compound	space group	method	result
In5IBr4	C2/m	r²SCAN+rVV10	volume 33.5 Å³ per atom
Rb2TcI5Br	I4mm	r²SCAN+rVV10	electron effective mass 1.40 electron masses